[HSE06 hybrid DFT] Na [Im-3m], -2.25% biaxial strain in the (111) plane, other dimensions held: electronic density of states near the Fermi level (within about 0.2 eV) = 0.397 states/eV per atom, mean magnitude of the group velocity on the Fermi surface = 12.31 10⁵ m/s, strain energy per atom = 2.469 meV per atom, average in-plane stress (tensile positive) = -0.497 GPa
[PBEsol+SOC] Ta2Al5Co [Cmmm] (remark: not the ground state): electronic density of states near the Fermi level (within about 0.4 eV) = 0.689 states/eV per atom, largest local spin magnetic moment μ_spin = 1.588 Bohr magnetons, maximum absolute local orbital moment = 0.108 Bohr magnetons